Calculated properties

| crystal | system | method | remark | result |
|---|---|---|---|---|
| (001)-(2×1) surface of Ge, clean away from the reaction site | reaction SnH3* → SnH2* + H* (decomposition of an adsorbed fragment; the group's H moves to a surface Ge atom that is bonded to its site, and its Sn atom bonds to a surface Ge atom that is bonded to its site) at neighbouring atoms of two dimers in one row (Ge-SnH3 and Ge-H), 2.56 nm² cell | transition-state theory on r2SCAN+rVV10 | this method missed its lab check on barriers; a state with two lone dangling bonds may have a lower, spin-polarized form | log₁₀ of the first-order rate constant for barrier crossing at 300 °C, in s⁻¹ 10.3; log₁₀ of the first-order rate constant for barrier crossing at 400 °C, in s⁻¹ 10.6; log₁₀ of the first-order rate constant for barrier crossing at 500 °C, in s⁻¹ 10.8 |
| α-cristobalite SiO2(101) with 4.9 single silanols per nm² | reaction Ga-O-H* + GaMe3 → Ga-O-GaMe2* + CH4 (next cycle's ligand exchange; following O-H* + GaMe3 → O-GaMe2* + CH4 and then O-GaMe2* + H2O → O-GaMe(OH)* + CH4 and then O-GaMe(OH)* + H2O → O-Ga(OH)2* + CH4; the grafted Ga is bonded to one O and one OH of the surface), 1.63 nm² cell | transition-state theory on rev-vdW-DF2//r2SCAN+rVV10 | r2SCAN+rVV10 missed its lab check on barriers; a higher saddle may lie on the way; a lower path may exist; the starting surface has a lower form | base-10 log of the elementary-step rate constant, in s⁻¹, from the adsorbed initial state at 300 °C 6.3; base-10 log of the elementary-step rate constant, in s⁻¹, from the adsorbed initial state at 400 °C 7.4 |
| (0001)-oriented β-Si₃N₄ covered by NH₂ and NH species at respective areal densities of 6.0 and 6.0 per nm² | etch step (*N)2(*NH)Si(SH) + HF(g) → (*N)2(*NH)SiF + H2S(g) (HF replacing SH), 1.50 nm² cell | transition-state theory on HSE06-D3(BJ)//r2SCAN+rVV10 with a CCSD(T) cluster correction | r2SCAN+rVV10 missed its lab check on barriers | log base 10 of the per-second reaction rate constant of the adsorbed species at 25 °C -26.4; log base 10 of the per-second reaction rate constant of the adsorbed species at 250 °C -9.7; log base 10 of the per-second reaction rate constant of the adsorbed species at 600 °C -0.7 |
| (NH₂ + H)/Si(100)-(2×1) (one pair on each dimer, every NH₂ on the same side of the row) | etch step (*Si)2(*SiH)Si(NH2) + HF(g) + HF(g) → (*Si)(*SiH)SiF(NH2) + *SiH + HF(g) (HF breaking the Si-Si back bond, with a second HF as the proton's relay), 1.18 nm² cell | transition-state theory on RPBE//r2SCAN+rVV10 | r2SCAN+rVV10 missed its lab check on barriers; a higher saddle may lie on the way; a lower path may exist; the relay never takes the proton | log base 10 of the per-second reaction rate constant of the adsorbed species at 25 °C -19.9; log base 10 of the per-second reaction rate constant of the adsorbed species at 250 °C -5.3; log base 10 of the per-second reaction rate constant of the adsorbed species at 600 °C 2.6 |
| clean InAs(110) | reaction TiCl4 → TiCl3* + Cl* (dissociative adsorption), 1.57 nm² cell | transition-state theory on rev-vdW-DF2//r2SCAN+rVV10 | r2SCAN+rVV10 missed its lab check on barriers | log10[k(100 °C)/s⁻¹], starting from the adsorbed state 9.3; log10[k(200 °C)/s⁻¹], starting from the adsorbed state 10.0; log10[k(300 °C)/s⁻¹], starting from the adsorbed state 10.5; log10[k(400 °C)/s⁻¹], starting from the adsorbed state 10.8 |
| bare α-Al2O3(0001) | reaction BCl3 → BCl2* + Cl* (dissociative adsorption), 1.37 nm² cell | transition-state theory on HSE06-D3(BJ)//r2SCAN+rVV10 | r2SCAN+rVV10 missed its lab check on barriers | log10[k(100 °C)/s⁻¹], starting from the adsorbed state 11.6; log10[k(200 °C)/s⁻¹], starting from the adsorbed state 11.9; log10[k(300 °C)/s⁻¹], starting from the adsorbed state 12.1; log10[k(400 °C)/s⁻¹], starting from the adsorbed state 12.2 |
| bare bixbyite Y₂O₃(111) surface | ligand transfer O* + BF3 → O-BF2* + F*, which hands F to a top Y atom (originally bonded to 5 O), 1.94 nm² cell | transition-state theory on rev-vdW-DF2//r2SCAN+rVV10 | not checked against measurements; the ligand ends on another atom | log10 of the kinetic constant in s⁻¹ for the adsorbed molecule passing over the barrier at 150 °C 8.5; log10 of the kinetic constant in s⁻¹ for the adsorbed molecule passing over the barrier at 250 °C 9.5; log10 of the kinetic constant in s⁻¹ for the adsorbed molecule passing over the barrier at 350 °C 10.2 |
| pristine wurtzite ZnO(101̄0) | ligand transfer O* + SiF4 → O-SiF3* + F*, which hands F to a top Zn atom (originally bonded to 3 O), 1.34 nm² cell | transition-state theory on r2SCAN+rVV10 | not checked against measurements; a higher saddle may lie on the way; the saddle covers only a later part of the step | log10 of the kinetic constant in s⁻¹ for the adsorbed molecule passing over the barrier at 150 °C 7.5; log10 of the kinetic constant in s⁻¹ for the adsorbed molecule passing over the barrier at 250 °C 8.6; log10 of the kinetic constant in s⁻¹ for the adsorbed molecule passing over the barrier at 350 °C 9.3 |
| hydroxylated β-Ga2O3(010), with 5.8 terminal OH and 5.8 bridging OH per nm² | reaction O-GaMe2* + O → O-GaOMe* + Me (ligand's substitution by a radical; following O-H* + GaMe3 → O-GaMe2* + CH4; the grafted Ga is bonded to one O and one OH of the surface), 1.37 nm² cell | transition-state theory on RPBE//r2SCAN+rVV10 | not checked against measurements; a lower path may exist | log10[k(300 °C)/s⁻¹], starting from the adsorbed state 9.8; log10[k(400 °C)/s⁻¹], starting from the adsorbed state 10.3 |
| otherwise clean Si(001)-2×1, with one P atom in the nearest like top site that isn't bonded to the site | reaction SiH2Cl* → SiHCl* + H* (decomposition of an adsorbed fragment; the group's H moves to a surface Si atom that is three or more bonds from its site, and its Si atom bonds to a surface Si atom that is two bonds from its site) at the two atoms of one dimer (Si-SiH2Cl and Si-Cl), 2.36 nm² cell | transition-state theory on r2SCAN+rVV10 | this method missed its lab check on barriers; a bare dimer is flat rather than buckled in some state; a lower path may exist; its electronic state is in doubt; the reference surface relaxed to a lower form | log₁₀ of the first-order rate constant for barrier crossing at 400 °C, in s⁻¹ 5.8; log₁₀ of the first-order rate constant for barrier crossing at 600 °C, in s⁻¹ 7.4; log₁₀ of the first-order rate constant for barrier crossing at 800 °C, in s⁻¹ 8.4; log₁₀ of the first-order rate constant for barrier crossing at 1000 °C, in s⁻¹ 9.1 |
| W(110) with 0.9×10¹⁴ cm⁻² F adsorbed on the terrace | etch step *WO2F + *F → WO2F2(g) (the W is an adatom, and takes F from the terrace), 1.13 nm² cell | transition-state theory on rev-vdW-DF2//r2SCAN+rVV10 | not checked against measurements; a higher saddle may lie on the way; the products lie above the transition state; the saddle may be that of another motion | log10 of the barrier-crossing rate constant in s⁻¹ at 25 °C 9.5; log10 of the barrier-crossing rate constant in s⁻¹ at 250 °C 10.8; log10 of the barrier-crossing rate constant in s⁻¹ at 600 °C 11.5 |
| amorphous InGaZnO₄ surface with 6.9 OH groups per square nanometer | reaction O-H* + In(NMe2)3 → O-In(NMe2)2* + HNMe2 (first ligand exchange), 1.16 nm² cell | transition-state theory on rev-vdW-DF2//r2SCAN+rVV10 | r2SCAN+rVV10 missed its lab check on barriers; a barrierless path may exist; a higher saddle may lie on the way; a lower path may exist; one patch of a glass that a learned potential made; the products lie above the transition state | base-10 log of the elementary-step rate constant, in s⁻¹, from the adsorbed initial state at 100 °C 4.0; base-10 log of the elementary-step rate constant, in s⁻¹, from the adsorbed initial state at 200 °C 5.9; base-10 log of the elementary-step rate constant, in s⁻¹, from the adsorbed initial state at 300 °C 7.1; base-10 log of the elementary-step rate constant, in s⁻¹, from the adsorbed initial state at 400 °C 8.0 |
| InSb (110) surface, otherwise clean | reaction C2H5* + H* → C2H6(g) (recombinative desorption) at two bonded surface atoms (In-C2H5 and Sb-H), 1.80 nm² cell | transition-state theory on rev-vdW-DF2//r2SCAN+rVV10 | r2SCAN+rVV10 missed its lab check on barriers | log₁₀ of the first-order rate constant for barrier crossing at 300 °C, in s⁻¹ 3.1; log₁₀ of the first-order rate constant for barrier crossing at 400 °C, in s⁻¹ 4.6; log₁₀ of the first-order rate constant for barrier crossing at 500 °C, in s⁻¹ 5.7 |
| clean InN(000-1)-2×2 with In adatoms | reaction AlCl3(g) → AlCl2* + Cl* (dissociative adsorption; AlCl2 goes to the N rest atom and Cl to the In adatom) at an adatom and the nearest rest atom (bare In and bare N), 1.30 nm² cell | transition-state theory on RPBE//r2SCAN+rVV10 | r2SCAN+rVV10 missed its lab check on barriers; the saddle may be that of another motion | log10[k(400 °C)/s⁻¹], starting from the adsorbed state 10.2; log10[k(550 °C)/s⁻¹], starting from the adsorbed state 10.8; log10[k(700 °C)/s⁻¹], starting from the adsorbed state 11.2 |
| clean m-WO₃(001) | etch step *OH + *OH → *O + H2O(g) (H2O forming from OH and a neighbouring OH; once the site has reacted with 2 HF), 1.08 nm² cell | transition-state theory on HSE06-D3(BJ)//r2SCAN+rVV10 | not checked against measurements; the initial surface may have a lower form; the products lie above the transition state | log10 of the barrier-crossing rate constant in s⁻¹ at 25 °C 1.3; log10 of the barrier-crossing rate constant in s⁻¹ at 250 °C 6.3; log10 of the barrier-crossing rate constant in s⁻¹ at 600 °C 9.1 |
| GaN(101̄0) with every surface Ga capped by one NH₂ and every surface N by one H | reaction N-H* + InMe3 → N-InMe2* + CH4 (first ligand exchange), 0.99 nm² cell | transition-state theory on HSE06-D3(BJ)//r2SCAN+rVV10 | r2SCAN+rVV10 missed its lab check on barriers; a lower path may exist | base-10 log of the elementary-step rate constant, in s⁻¹, from the adsorbed initial state at 100 °C -4.5; base-10 log of the elementary-step rate constant, in s⁻¹, from the adsorbed initial state at 200 °C -0.7; base-10 log of the elementary-step rate constant, in s⁻¹, from the adsorbed initial state at 300 °C 1.7; base-10 log of the elementary-step rate constant, in s⁻¹, from the adsorbed initial state at 400 °C 3.4 |
| Pt(111)-p(2×2)-O with 0.25 ML O in fcc hollow sites | reaction Pt(MeCp)Me3 → C9H15Pt* + H* (dissociative adsorption), 1.07 nm² cell | transition-state theory on rev-vdW-DF2//r2SCAN+rVV10 | r2SCAN+rVV10 missed its lab check on barriers; its electronic state is in doubt | log10[k(100 °C)/s⁻¹], starting from the adsorbed state 0.1; log10[k(200 °C)/s⁻¹], starting from the adsorbed state 2.8; log10[k(300 °C)/s⁻¹], starting from the adsorbed state 4.5; log10[k(400 °C)/s⁻¹], starting from the adsorbed state 5.7 |
| otherwise clean AlN(10-10) | reaction NH2* + H* → NH* + H2(g) (elimination from an adsorbed fragment; the group's H leaves with the other site's H) at two bonded surface atoms (Al-NH2 and N-H), 1.23 nm² cell | transition-state theory on r2SCAN+rVV10 | not checked against measurements; a structure isn't fully relaxed; the surface rearranged as it relaxed | decadic logarithm of the kinetic constant in 1/s from the starting configuration of the reaction path at 1100 °C -5.6; decadic logarithm of the kinetic constant in 1/s from the starting configuration of the reaction path at 1350 °C -2.5; decadic logarithm of the kinetic constant in 1/s from the starting configuration of the reaction path at 1600 °C -0.3 |
| otherwise clean InP(110) | reaction AsH2C(CH3)3(g) + CH3* → AsHC(CH3)3* + CH4(g) (exchange with a surface group; the molecule's H atom bonds to the surface group's C atom, and the rest of the molecule stays on the surface) at a surface In atom, a neighbouring P bears H, 1.47 nm² cell | transition-state theory on HSE06-D3(BJ)//r2SCAN+rVV10 | not checked against measurements | log10[k(400 °C)/s⁻¹], starting from the adsorbed state 4.2; log10[k(550 °C)/s⁻¹], starting from the adsorbed state 5.7; log10[k(700 °C)/s⁻¹], starting from the adsorbed state 6.7 |
| GaAs (110) surface, otherwise clean | reaction Al(CH3)2* → AlCH3* + CH3* (decomposition of an adsorbed fragment; the group's CH3 moves to a surface Ga atom that is bonded to its site, and its Al atom bonds to a surface As atom that is two bonds from its site) at two bonded surface atoms (Ga-CH3 and As-Al(CH3)2), 1.35 nm² cell | transition-state theory on rev-vdW-DF2//r2SCAN+rVV10 | r2SCAN+rVV10 missed its lab check on barriers; the surface rearranged as it relaxed | decadic logarithm of the kinetic constant in 1/s from the starting configuration of the reaction path at 400 °C 8.0; decadic logarithm of the kinetic constant in 1/s from the starting configuration of the reaction path at 550 °C 8.8; decadic logarithm of the kinetic constant in 1/s from the starting configuration of the reaction path at 700 °C 9.3 |
| ScF₃(100) surface at a six-coordinate site | ligand transfer F* + TiCl4 → Cl* + TiFCl3, which hands Cl to a top Sc atom (originally bonded to 6 F), 1.62 nm² cell | transition-state theory on ωB97M-V//r2SCAN+rVV10 | r2SCAN+rVV10 missed its lab check on barriers; a higher saddle may lie on the way; a lower path may exist; the products lie above the transition state | log10 of the kinetic constant in s⁻¹ for the adsorbed molecule passing over the barrier at 150 °C 3.9; log10 of the kinetic constant in s⁻¹ for the adsorbed molecule passing over the barrier at 250 °C 5.7; log10 of the kinetic constant in s⁻¹ for the adsorbed molecule passing over the barrier at 350 °C 6.9 |
| monoclinic HfO₂(1̄11) hydroxylated to 2.3 terminal OH/nm² and 2.3 bridging OH/nm² | reaction O-H* + GeCl4 → O-GeCl3* + HCl (first ligand exchange), 1.31 nm² cell | transition-state theory on RPBE//r2SCAN+rVV10 | r2SCAN+rVV10 missed its lab check on barriers; other bonds change too; the saddle may be that of another motion | log₁₀(k / s⁻¹), barrier crossed from an intermediate, 100 °C 1.3; log₁₀(k / s⁻¹), barrier crossed from an intermediate, 200 °C 3.9; log₁₀(k / s⁻¹), barrier crossed from an intermediate, 300 °C 5.6; log₁₀(k / s⁻¹), barrier crossed from an intermediate, 400 °C 6.8 |
| Si₀.₅Ge₀.₅(100) (2×1) reconstruction with one Cl on each atom of the dimers | etch step (*Si)SiCl3 + Cl(g) → *Si• + SiCl4(g) (Cl• breaking the last Si-Si back bond; once the site has reacted with 2 Cl2), at a site where one Si atom starts bonded to Cl at 2.05, Cl at 2.06, Cl at 2.06, Si at 2.46 Å, 1.22 nm² cell | transition-state theory on RPBE//r2SCAN+rVV10 | r2SCAN+rVV10 missed its lab check on barriers; includes the strain of a crowded layer; one random arrangement of the alloy; semilocal DFT tends to lower or remove radicals' barriers | log10 of the kinetic constant in s⁻¹ for the adsorbed molecule passing over the barrier at 25 °C 4.3; log10 of the kinetic constant in s⁻¹ for the adsorbed molecule passing over the barrier at 250 °C 7.7 |
| bare bixbyite Sc2O3(111) | ligand transfer O* + Hacac → O-H* + acac*, which hands acac to a top Sc atom (originally bonded to 5 O), 1.67 nm² cell | transition-state theory on rev-vdW-DF2//r2SCAN+rVV10 | not checked against measurements; a lower path may exist | log10 of the kinetic constant in s⁻¹ for the adsorbed molecule passing over the barrier at 150 °C 11.9; log10 of the kinetic constant in s⁻¹ for the adsorbed molecule passing over the barrier at 250 °C 12.1 |